Computed values

Compound	Space group	Case	Theory	Remark	Result
SrCl₄	#2	-	PBEsol	-	computed band gap 2.74 eV
Y₂S₂Se	#71	+2.25% shear strain between [010] and [100]	PBEsol	-	lowest optical phonon at the zone centre (negative if imaginary) 57.40 cm⁻¹
Co₂SbAsS₂	#4	+2% uniaxial strain along [001]	PET-OMat-S+D3(BJ) (machine-learned potential)	-	volume 15.3 Å³/atom
Mg₂RhAl₂In	#12	-	r2SCAN	doubtful: the cell and its end members may not have kept one structure	energy of mixing from Mg2RhAl3 and Mg2RhIn3 in the R-3m structure 24.82 meV/atom
wurtzite-derived Zn₃MoN₄	-	-1% biaxial strain in the (001) plane	r2SCAN+SOC	-	energy relative to the unstrained cell 2.234 meV/atom; mean in-plane stress, positive in tension -2.987 GPa
K₂Li₄BiAs	#25	-	optPBE-vdW	-	volume 26.4 Å³/atom
MgCd3S2Te2	Pm	-	HISS+SOC	-	computed band gap 1.72 eV
Li2CaMgBr6	R3	-	PBEsol	-	mean electronic relative permittivity 3.517; long-wavelength refractive index (mean over directions) 1.875; birefringence (extraordinary less ordinary index) 0.006